Computed values

Compound, Space group, Case, Theory, Remark, Result, measured
ferroelectric SnPS₃, -, "neutral point defect S_P (site 2 of 2), supercell of 40 atoms", HSE03, -, calculated widest gap near the Fermi level 1.194 eV; calculated gap between filled and empty levels 1.007 eV; net spin moment of the cell 1 μB; largest spin moment on one atom 0.360 μB, -
Ga2 Se1 Te1, -, "neutral point defect Se_Te in a sheet, supercell of 36 atoms", LDA, doubtful, electron affinity 4.34 eV, -
(110)-oriented zinc-blende CdSe surface, F-43m, d_slab = 12.9 Å, PBE, -, calculated band gap 1.12 eV, "bulk CdSe (zincblende, F-43m): band gap = 1.7 eV (300 K)"
tetragonal SnO, -, "2D slab, 4-layer", PBE+D3(BJ), -, cleavage energy 0.58 J/m2, -
(110)-oriented B2 KI surface, -, d_slab = 9.2 Å, PBE0@PBE, -, calculated smallest direct gap 4.617 eV, bulk KI (Fm-3m): band gap = 6.34 eV
Cl6 Ge1 Mn1, R3, "2D slab, layer number N = 1", LDA, -, calculated band gap 0.57 eV, -
(010)-oriented β-Ga₂Se₃ surface, Cc, d_slab = 5.8 Å, HSE06@PBE, -, calculated band gap 2.26 eV, "bulk Ga2Se3 (β, Cc): band gap = 2.04 eV (77 K, indirect, electroabsorption)"
Rh2 Ti1 W1, P4/mmm, -, PBE, -, calculated band gap 0.00 eV, -
(110)-oriented Cd1 Mg1 O2 surface, P4/mmm, d_slab = 9.2 Å, PW91, -, ionization potential 4.36 eV, -
HgZnS2, Cm, "neutral S vacancy (site 4 of 6), 36-atom cell, from the pure elements", PBE+D3(BJ), doubtful: it includes the strain energy of another functional's geometry, formation energy 1.85 eV, -
VTaC2, P-6, -, PET-OMAD-S (machine-learned potential), -, bulk modulus 261 GPa, -
Hf1 N3 Ti1 Zr1, P3m1, "point defect W_Zr, 1 out of 4", PBE, -, density of states within about 0.4 eV of the Fermi level 0.352 states/eV per atom, -